First-principles data

We ran MEAM (force field) on the (110) surface of CoFe [Pm-3m] (7.9 Å film) and found that its surface energy is 2.46 J m⁻². When the (101̄0) surface of hexagonal BaPt₂In [P6₃/mmc, hexagonal] (4.0 Å slab) is calculated with r²SCAN, the surface energy is 1.07 J m⁻². When the (010) surface of orthorhombic Mg₂ScSn₃ [Cmmm, orthorhombic] (14.3 Å slab) is calculated with LDA, the surface energy is 0.58 J m⁻². When the (010) surface of monoclinic Ba₂CaWO₆ [C2/m, monoclinic] (8.8 Å slab) is calculated with r²SCAN, the surface energy is 1.13 J m⁻². When the (101̄0) surface of hexagonal Zr₂CoGa₃ [P6₃/mmc, hexagonal] (4.5 Å slab) is calculated with HSE (remark: doubtful: it includes the strain energy of another functional's geometry), the surface energy is 1.33 J m⁻². When the (100) surface of Nb3W4Mo4 [C2/m] (14.3 Å film) is calculated with HSE (remark: doubtful: it includes the strain energy of another functional's geometry), the surface energy is 3.84 J m⁻². When the (100) surface of VCr7 [I4/mmm] (6.0 Å film) is calculated with PET-OMat-S (machine-learned potential), the surface energy is 3.19 J m⁻². We ran BEEF-vdW on the (100) surface of orthorhombic VRh [Cmmm, orthorhombic] (17.3 Å slab) (remark: doubtful: it includes the strain energy of another functional's geometry) and found that its surface energy is 2.81 J m⁻². When the (110) surface of tetragonal Ti₃Mo₂Co [P4/mmm, tetragonal] (8.7 Å slab) is calculated with MACE-MPA-0 (machine-learned potential), the surface energy is 2.13 J m⁻². When the (001) surface of monoclinic YAu₃Ga₂ [C2/m, monoclinic] (12.7 Å slab) is calculated with HSE (remark: doubtful: it includes the strain energy of another functional's geometry), the surface energy is 1.09 J m⁻². We ran r²SCAN on the (010) surface of monoclinic ordered Cd₀.₆Zn₀.₄S₀.₆Te₀.₄ [Cm, monoclinic] (6.3 Å slab) and found that its surface energy is 0.37 J m⁻². When the (100) surface of orthorhombic In₃SbTe₂ [Immm, orthorhombic] (4.3 Å slab) is calculated with SCAN+rVV10 (remark: doubtful: it includes the strain energy of another functional's geometry), the surface energy is 0.42 J m⁻². We ran GGA-PBEsol on the (010) surface of orthorhombic LaPTe [Pnma, orthorhombic] (10.1 Å slab) and found that its surface energy is 0.87 J m⁻². We ran optB86b-vdW on the (0001) surface of Ag3Te [P63/mmc] (9.5 Å film) (remark: doubtful: it includes the strain energy of another functional's geometry) and found that its surface energy is 0.79 J m⁻². We ran GGA-PBEsol on the (101̄0) surface of hexagonal Y₃Cu₂In₃ [P6̄2m, hexagonal] (6.5 Å slab) and found that its surface energy is 1.47 J m⁻². We ran mBEEF on the (112̄0) surface of trigonal CoNiCuAl₂ [P3m1, trigonal] (3.9 Å slab) (remark: doubtful: it includes the strain energy of another functional's geometry) and found that its surface energy is 1.71 J m⁻².